crystal, case, functional, remark, net growth per cycle (GPC) of Mo at 100 °C [atoms/nm²]
"AB-type thermal ALD of Mo on Mo(110) (A = Mo(PhMe)2, B = CH₃CH(CH₃)OH)", "doses: 10 Pa for 2 s then 100 Pa for 10 s, with 5 s purges", a mean-field microkinetic model on r²SCAN+rVV10//rev-vdW-DF2 (worse than guessing on published processes), "this model missed its lab check; the model has no sink for the precursor's carbon, so any that stays limits growth; no growth of Mo, with solid MoC favoured; that may be false, as this functional puts deposition too far uphill; the lack of growth may be false, as a ligand can't leave in the model", 0.00